Calculated properties

crystal  space group  case  theory  resistivity at 300 K [μΩ cm]  experiment
Pt3Au5  R-3m  -  DFT (PBEsol)  4.3  -
MgSc3Cu2  P4/mmm  on the lattice of MgSc3Ru2  DFT (PBEsol)  33.8  -
orthorhombic GeNi  Pnma  uniaxial strain ∥ [010]: -1.5%  DFT (r2SCAN)  11.2  GeNi (Pnma): resistivity 15 μΩ cm (film)
ScSiY  P4/nmm  -  DFT (r2SCAN)  69.3  -
MgZr3N  Pm-3m  -  DFT (r2SCAN)  33.3  -
NPdTi₂  R-3m  -  DFT (r2SCAN)  23.1  -
CaYSe2  P4/mmm  -  DFT (PBEsol)  20.5  -
C₂NbTa₂W  Pm  -  DFT (r2SCAN)  18.1  -
CaCu3  R-3m  -  DFT (r2SCAN)  9.0  -
RuY₂Zn  P4/mmm  -  DFT (PBEsol)  18.6  -
AlPtZn₂  Pmmn  -  DFT (r2SCAN)  11.4  -
N₃Ta₂W  Amm2  -  DFT (r2SCAN)  43.2  -
Au₂LaP₂Sr  P-3m1  -  DFT (r2SCAN)  95.7  -
LaIn2  Fd-3m  -  DFT (r2SCAN)  68.1  -
Ca2Pd3Cu  R-3m  -  DFT (PBEsol)  11.0  -
CuNbRhRu  Pmmm  -  DFT (r2SCAN)  28.5  -